harmonic transition-state theory on r²SCAN+rVV10//rev-vdW-DF2 predicts that decomposition of adsorbed Al(CH3)2F to adsorbed Al(CH3)F and adsorbed CH3 on the Mo(321) surface (remark: the same calculation in rev-vdW-DF2 missed its lab check on barriers) has a base-10 logarithm of the forward reaction rate constant in s⁻¹ at 200 °C of 12.2, a base-10 logarithm of the forward reaction rate constant in s⁻¹ at 300 °C of 12.5, a base-10 logarithm of the forward reaction rate constant in s⁻¹ at 400 °C of 12.7, a log10 of the backward rate constant in site⁻¹ s⁻¹ at 300 °C and unit coverages of 5.7 and a common logarithm of the reaction probability per molecule striking the surface from the gas at 300 °C of 0.0.
harmonic transition-state theory on RPBE//rev-vdW-DF2 gives cyclo[C(CH)CH(O)CHCCCH]_ad → CHCCHCCCHCHO_ad on the (10-11) surface of Ru a base-10 logarithm of the forward reaction rate constant in s⁻¹ at 200 °C of 4.0, a base-10 logarithm of the forward reaction rate constant in s⁻¹ at 300 °C of 5.7, a base-10 logarithm of the forward reaction rate constant in s⁻¹ at 400 °C of 7.0 and a log10(k_−1/s⁻¹), reverse step, T = 300 °C of -2.9.